crystal & space group & theory & remark & maximum zone-center phonon frequency (no LO-TO splitting) [cm^-1] \\
\hline
trigonal Mg$_{3}$Cd$_{2}$ZnS$_{6}$ & P3m1 & PET-OMat-S+D3(BJ) (machine-learned potential) & without LO-TO splitting & 394 \\